Pt3Ni5 (Cmmm), point defect Pd_Pt (next to 8 Ni and 4 Pt), 1 of 12 replaced
functional: r2SCAN
a-axis length: 7.210 angstrom
unit cell dimension b: 7.460 angstrom
c: 3.728 angstrom
average bond length at the dopant site (12 nearest neighbors): 2.632 angstrom
change in average atomic volume: -0.111 %

CrAuF6 (R-3), point defect V_Cr^{0}, periodic cell with 32 atoms
functional: HSE06
calculated widest gap in the density of states around EF: 1.225 eV
calculated energy gap between occupied and unoccupied states: 0.346 eV
net magnetic moment of the simulation cell (spin only): 4 μ_B
largest local magnetic moment (spin contribution): 1.800 μ_B